First-principles data

Formula & Case & Method & r(F–H) of the scissile bond [Å] & Mayer bond order of the F–H bond broken in the reaction & Separation of the ruthenium and fluorine atoms between which the reaction forms a bond [Å] & Ru-F Mayer bond order (bond formed by the reaction) & Separation of the ruthenium and hydrogen atoms between which the reaction forms a bond [Å] & Ru-H Mayer bond order (bond formed by the reaction) \\
\hline
transition state of the gas-phase oxidative addition Ru(cymene) + HF → RuH(cymene)F & singlet path, step 2 of 2; cymene: p-cymene & ωB97X-D3(BJ) & 1.02 & 0.71 & 2.36 & 0.20 & 1.89 & 0.29 \\